{"compound": "bixbyite In₂O₃", "system": "substitutional Sc impurity at the In site (ScIn), global-minimum configuration found for each charge state", "method": "hybrid DFT (HSE06)", "remark": "not checked against measurements", "formation energy relative to the unstrained crystal at -1.5% hydrostatic volume strain, defect charge 0 [meV]": -45, "formation energy relative to the unstrained crystal at +1.5% hydrostatic volume strain, defect charge 0 [meV]": 43, "ΔEf at -2% biaxial strain in the (001) plane, lowest-energy defect orientation, q = 0 [meV]": -67, "ΔEf at +2% biaxial strain in the (001) plane, lowest-energy defect orientation, q = 0 [meV]": 51, "E_form(ε = -1%) − E_form(ε = 0), uniaxial σ ∥ [110], q = 0, lowest-energy orientation [meV]": -12, "E_form(ε = +1%) − E_form(ε = 0), uniaxial σ ∥ [110], q = 0, lowest-energy orientation [meV]": 8}
{"compound": "Si₂N₂O", "space_group": "#36", "system": "F–H complex (F_O–Hᵢ), charge -1, spin 1/2, about Cs symmetry, nucleus: H with 2 Si at 1.76 to 1.77 Å, part of the defect, 1.76 Å from the atom with the most spin", "method": "PBEsol on HSE06 geometries", "remark": "this charge is never the stable one", "isotropic component of the ¹H hyperfine tensor [MHz]": 237, "¹H dipolar hyperfine coupling T (A∥ = a_iso + 2T) [MHz]": 3.39, "atomic spin population (Voronoi partitioning) [electrons]": 0.187}
{"compound": "surface dissociation step TiF₂* + * → TiF* + F* on N/Ti-terminated TiN(100)", "method": "optB88-vdW//rev-vdW-DF2", "remark": "this method puts whole depositions too far uphill", "surface reaction energy ΔE, each adsorbate in its own cell [eV]": 1.51}
{"compound": "clean Ru(0001) surface", "system": "reaction Ru(EtCp)2 → C14H17Ru* + H* (by C-H scission; Ru(EtCp)2 = bis(ethylcyclopentadienyl)ruthenium) at a full inhibitor layer of diethyl disulfide (bound by Et2S2 → 2 C2H5S*; 2.5 per nm²), at a gas pressure of 10 Pa, in a 1.57 nm² simulation cell", "method": "transition-state theory on optB88-vdW//r2SCAN+rVV10", "remark": "not checked against measurements; an unconfirmed saddle; the inhibitors move aside, over an unknown barrier; with estimated vibrations", "Arrhenius Ea of the reaction from the adsorbed state at 250 °C [eV]": 0.59, "log k (base 10, k in s⁻¹) for the surface reaction from the adsorbed state at 250 °C": 7.1, "base-10 logarithm of the reverse rate coefficient in s⁻¹ at 250 °C": 10.3, "log10 of the reaction probability at 250 °C": -5.2}
{"compound": "scission of chemisorbed CHNH into adsorbed CH and adsorbed NH on CsCl-type RuSi(110) with Ru/Si termination", "method": "optB88-vdW//rev-vdW-DF2", "remark": "not checked against measurements", "surface reaction energy ΔE, each adsorbate in its own cell [eV]": -0.11}
{"compound": "the gas-phase reaction [Sn(OiPr)4]2 → 2 Sn(OiPr)4", "method": "ωB97M-V//PBE0-D3(BJ)", "remark": "not checked against measurements", "reaction enthalpy for dissociation at 298 K [kJ/mol]": 143.9, "Gibbs energy change on reaction at 298 K and 1 bar [kJ/mol]": 79, "Gibbs energy change on reaction at 500 K and 1 bar [kJ/mol]": 35, "Gibbs energy change on reaction at 700 K and 1 bar [kJ/mol]": -8}
{"compound": "gas-phase reaction Ta(CH3)3Cl2 → Ta(CH3)3Cl + Cl", "method": "a collision-limit estimate on CCSD(T)//PBE0-D3(BJ) with Lindemann falloff", "remark": "not checked against measurements", "upper-limit log10 k (k in s⁻¹) at 300 °C with 100 Pa of N₂ as bath gas": -20.2}
{"compound": "gas-phase dissociative electron attachment e⁻ + SnMe3(NH2) → SnMe3⁻ + NH2", "method": "PBE0-D3(BJ)//ωB97X-D3(BJ)", "remark": "not checked against measurements", "thermochemical threshold at 0 K [eV]": 1.71}
{"compound": "wet-etch step in which aqueous H₂F₃⁻ breaks the Si-O bond of the SiO₂ cluster model Si(OSiH₃)₃-OH", "system": "microsolvated by 3 extra waters, 1 mol/L etchant, associative route", "method": "LC-ωPBE-D3(BJ)/SMD//B3LYP-D4", "remark": "this method missed its lab check; the change with temperature is unreliable", "log10 of the reaction rate per bond in 1/s from the Eyring equation at 80 °C with 1 M etchant": 2.7}
{"compound": "4H-SiC(0001), with one OH on each top Si atom", "system": "surface O atom (bonded to H and Si, and to Al of the adsorbate; donating an H bond to O; 0.1 Å above the adsorbate-free surface's top heavy atom) beside intact adsorbed AlEt3, coverage 1.02 per nm²", "method": "HSE06 ΔSCF on r2SCAN+rVV10 geometries", "remark": "its lab check passed, but had no case like this; an idealized termination", "O 1s core-level binding energy (CLBE, from the surface's pre-adsorption vacuum level, aligned to one measured peak) [eV]": 537.24}
{"compound": "amorphous InGaZnO4 of low density (4.75 g/cm³)", "system": "12 O atoms (those within 4 Å of the defect) at an O vacancy holding one H (charge -1; as H on metal; the missing O was bonded to 3 In; nearest metals In at 2.0 Å, In at 2.2 Å, In at 2.3 Å, Ga at 3.2 Å and Zn at 3.6 Å)", "method": "DFT (r2SCAN)", "remark": "not checked against measurements; a learned potential made the glass; it may ionize in a larger cell; metals trap two of the electrons, and in HSE06 such forms are almost never as stable as charge +1; without the cell's charged background, about 0.2 eV higher per unit of positive charge", "average initial-state O 1s core-level binding energy shift relative to the same atoms in the defect-free structure [eV]": -0.09}
{"compound": "clean W(100) surface", "system": "one impact of a neutral 25 eV He atom, incident along the normal, on a line that passes 1.46 Å from W at the top and 1.59 Å from W at the top, slab at 0 K, at the moment of the greatest force on the projectile", "method": "r2SCAN+rVV10 on r2SCAN geometries", "remark": "not checked against measurements; one trajectory, not a mean", "potential energy referenced to the undisturbed surface and a distant projectile [eV]": 21.15}
{"compound": "hydroxylated (-111) surface of monoclinic ZrO₂ with 4.5 bridging OH groups per nm²", "system": "C atom (in C12H33HfN4; bonded to 3 H and N; one of 4 alike) of reacted Hf(NEtMe)4 (turned into C12H33HfN4 (with H from the slab, on O and Zr)), surface coverage 0.75 nm⁻²", "method": "r2SCAN ΔSCF on r2SCAN+rVV10 geometries", "remark": "not checked against measurements; other products may be lower", "C 1s core-electron binding energy (CEBE) relative to that of C with 3 H and one N as bonded neighbors in the free TEMAH molecule [eV]": -0.53, "C 1s core-level shift in the initial-state approximation, referenced to C bonded to 3 H and one N in the free Hf(NEtMe)4 molecule [eV]": 0.31, "final-state component of ΔBE(C 1s) vs. C bound to 3 H and N in Hf(NEtMe)4(g) [eV]": -0.84}
{"compound": "H atom loss from gaseous InHFCl to form InFCl", "method": "B2GP-PLYP-D3(BJ)//ωB97X-D3(BJ)", "remark": "not checked against measurements", "dissociation energy at 0 K [eV]": 2.78}
{"compound": "a-InGaZnO (In:Ga:Zn = 4:1:1)", "system": "O atom (bonded to 2 In and 2 Ga; 3.35 Å from the defect) at an O vacancy (charge +2; the missing O was bonded to 2 In and 2 Ga; nearest metals Ga at 2.2 Å, In at 2.3 Å, In at 2.5 Å, Ga at 2.8 Å and Zn at 3.3 Å)", "method": "DFT (r2SCAN)", "remark": "such values missed their lab check; a learned potential made the glass; includes a lasting rearrangement of the glass", "¹⁷O NMR quadrupolar coupling parameter C_Q [MHz]": 3.87, "EFG asymmetry parameter η": 0.56}
{"compound": "gas-phase reaction P(nPr)3 → PH(nPr)2 + propene", "method": "ωB97M(2)//PBE0-D3(BJ)", "remark": "not checked against measurements", "ΔH‡ (298 K), one step [kJ/mol]": 304.0}
{"compound": "intermediate in the aqueous cleavage of the Si-B bond of SiH2(OH)-BH3⁻ (a cluster model of boron-doped silicon) by water", "system": "3 further explicit waters, in pure water, direct path with no adduct; at this point: with the bond whole", "method": "B3LYP-D4/C-PCM", "length of the Si–B bond to the leaving group [Å]": 2.404}
{"compound": "β-Ga₂O₃", "space_group": "#12", "system": "Ga vacancy (VGa), at the Ga site with 4 O neighbors (average distance 1.84 Å), spin moment 1 μB in the -2 charge state and 0 μB in the -3 charge state, with the -3 charge state in a metastable structure", "method": "DD-r2SCAN", "remark": "one charge is never the lowest (negative U); an unsure charge correction; such barriers missed their lab check, and real ones can be far lower", "electron capture barrier Eb (classical, CCD, initial charge state q = -2) [eV]": 0.17, "ΔEb for e⁻ capture (Marcus), initial charge state -2 [eV]": 0.17}
{"compound": "Bi-doped anatase TiO₂ with 2 Bi substituting for Ti and 1 oxygen vacancy per 12 formula units", "system": "lowest-energy configuration found, zero stress, space group P1", "method": "r2SCAN+rVV10", "remark": "not checked against measurements; the anatase cell is partly reconstructed", "ECN of Ti": 5.1, "maximum deviation of titanium from its ideal crystallographic position [Å]": 0.88, "maximum deviation of oxygen from its ideal crystallographic position [Å]": 1.09}
{"compound": "rutile SnO₂", "space_group": "#136", "system": "In–H complex (In_Sn–Hᵢ), global-minimum configuration found for each charge state", "method": "HSEsol", "remark": "the supercell may bias an open shell's anisotropy; not checked against measurements", "biaxial strain coefficient of the formation energy ((001) plane, tensile strain positive) in charge state +1, Fermi energy at the valence-band maximum [meV/%]": -110, "strain sensitivity of the defect formation energy under [100] uniaxial tensile stress, signed minimum over orientations (q = +1, Fermi level at VBM) [meV/%]": -50, "max ∂E_form/∂ε for [100] uniaxial stress, tension positive, maximum taken over orientations, charge state q = +1, εF = VBM [meV/%]": 6}
{"compound": "Ge", "space_group": "#227", "system": "ordered substitutional alloy with Sn occupying 1/8 of the Ge sites, cell formula Ge₇Sn, SG P-43m, charge 0, tensile axis [111], other σij = 0", "method": "RPBE", "remark": "not checked against measurements; earlier instabilities weren't tested", "theoretical tensile strength, taken at the first true-stress peak [GPa]": 9.69, "ε_eng at peak tensile stress [%]": 16.2, "relative change in theoretical tensile strength σth vs. the pure host [%]": -10.9}
{"compound": "aqueous cleavage of the Si-N bond of Si(NH2)2-NH in the ring Si(NH2)2NH(SiH2NH)2 (a cluster model of silicon nitride) by water", "system": "associative pathway in pure water, 3 extra explicit H2O", "method": "ωB97M-V/SMD//B3LYP-D4", "remark": "this method missed its lab check; in ωB97M-V/SMD it lies below a neighboring minimum, so is no barrier from that side", "Gibbs energy of the third activated complex (breaking of the Si-N bond and transfer of H) minus that of the separated reactants at 25 °C [kJ/mol]": 31.0}
{"compound": "the aqueous equilibrium [Pd(NO3)(H2O)3]⁺ ⇌ [Pd(NO3)(OH)(H2O)2] + H⁺", "system": "ligand, in any protonation state: nitrate", "method": "r2SCAN-D4/SMD//B3LYP-D4 with no outer waters and a literature proton hydration energy", "remark": "the same calculation in ωB97M-V/SMD missed its lab check; the method's mean absolute error on like measurements is 4.0 log units", "acid ionization constant (pK_a) at 25 °C": 0.4}
{"compound": "the gas-phase dissociation RhCl2(NH2) → RhCl(NH2) + Cl", "method": "PBE0-D3(BJ)//ωB97X-D3(BJ)", "remark": "not checked against measurements; a ground state's spin is unsure", "dissociation energy at 0 K [eV]": 2.88}
{"compound": "two-step thermal ALD of IrSi on the Si termination of IrSi(011) (axis convention b < a < c) with the (C5H5)Ir(CO)2 half-cycle followed by the Si₂H₆ half-cycle", "system": "doses: 10 Pa for 2 s then 100 Pa for 10 s, with 5 s purges", "method": "a mean-field microkinetic model on optB88-vdW//rev-vdW-DF2 (worse than guessing on published processes)", "remark": "this model missed its lab check; growth from the precursor alone may be false; the precursor already loosens a ligand as it lands; the model has no sink for the precursor's carbon, so any that stays limits growth; no growth of IrSi, with solid SiC favoured; that may be false, as this functional puts deposition too far uphill; not yet steady", "net per-cycle Ir growth at 200 °C [atoms/nm²]": 0.012, "net per-cycle Si growth at 200 °C [atoms/nm²]": 0.020}
{"compound": "the reaction Ti(CH3NCH2)(N(CH3)2)3* → Ti(N(CH3)2)3* + CH3NCH2* on Al-terminated γ-TiAl(110)", "method": "RPBE//rev-vdW-DF2", "remark": "may include the slab's own magnetism; a lower path, on which other bonds change too, may exist", "barrier height from the adsorbed reactant to the transition state [eV]": 0.39}
{"compound": "a-InGaZnO (In:Ga:Zn = 1:1:4)", "system": "Zn atom (bonded to 4 O; 3.14 Å from the defect) at an O vacancy (charge +2; the missing O was bonded to 1 In, 1 Ga and 2 Zn; nearest metals Zn at 1.7 Å, Zn at 2.1 Å, Ga at 2.3 Å, In at 2.7 Å and Zn at 3.1 Å)", "method": "DFT (r2SCAN)", "remark": "not checked against measurements; a learned potential made the glass; without the cell's charged background, about 0.2 eV higher per unit of positive charge; with the core hole its sign may differ", "Zn 1s BE shift (initial state only) vs. mean Zn BE of the defect-free film [eV]": -0.10, "initial-state ΔBE(Zn 1s) vs. the same atom without the defect [eV]": 0.26}
{"compound": "the aqueous cleavage of the Zr-O bond of Zr(OH)3-OZr(OH)3 (a cluster model of ZrO2) by Cl⁻", "system": "3 further explicit waters, etchant at 1 mol/L, a path on which the metal first binds the new group", "method": "ωB97M-V/SMD//B3LYP-D4", "remark": "this method missed its lab check; includes the metal's uptake of water; the metal may hold too few waters; forms with a further bridge, which can be much lower, were left out", "free energy of the pre-reaction complex with respect to the isolated reactants at 25 °C [kJ/mol]": -64.7, "ΔG of TS1 for Zr-Cl bond formation at 25 °C with respect to the separate reactants [kJ/mol]": -42.9, "G_rel of the intermediate after coordination of a new non-water ligand to the metal and before bond cleavage (25 °C, reference: separated reactants) [kJ/mol]": -76.7, "Gibbs free energy of TS2 (Zr–O bond cleavage) relative to the separated reactants at 25 °C [kJ/mol]": -22.7, "Gibbs free energy of the product complex relative to the separated reactants at 25 °C [kJ/mol]": -29.6}
{"compound": "a-InGaZnO (In:Ga:Zn = 2:2:1)", "system": "Ga atom (bonded to 4 O at 1.80 to 1.87 Å), non-defective cell, melt-quench realization 4", "method": "HSE06 on r2SCAN geometries", "remark": "such values missed their lab check; a learned potential made the glass", "nuclear quadrupole coupling constant C_Q of ⁷¹Ga [MHz]": 14.2}
{"compound": "cleavage of free CuCl(PH₃)⁺ into Cu(PH₃) and Cl with the charge retained on the Cl fragment", "method": "ωB97M-V//ωB97X-D3(BJ)", "remark": "not checked against measurements; the double hybrid and the other functionals disagree", "ΔE_diss(0 K) [eV]": 8.75}
{"compound": "a-InGaZnO (In:Ga:Zn = 10:1:1)", "system": "O atom (bonded to 3 In and 1 Zn; 3.58 Å from the defect) at interstitial H (charge -1; as a hydroxyl; nearest metals In at 2.6 Å, In at 2.7 Å, In at 2.7 Å, In at 2.8 Å and In at 2.9 Å)", "method": "DFT (r2SCAN)", "remark": "not checked against measurements; a learned potential made the glass; it may ionize in a larger cell; metals trap two of the electrons, and in HSE06 such forms are almost never as stable as charge +1; without the cell's charged background, about 0.2 eV higher per unit of positive charge; with the core hole its sign may differ", "O 1s BE shift (initial state only) vs. mean O BE of the defect-free film [eV]": -0.15, "initial-state ΔBE(O 1s) vs. the same atom without the defect [eV]": 0.09}
{"compound": "Ru-rich APB on (1 1 1) with R = 1/2[1 -1 1] in CsCl-type RuAl", "method": "RPBE", "remark": "not checked against measurements", "APB energy, Al-rich limit (μ_Al of elemental Al) [J/m²]": 1.959}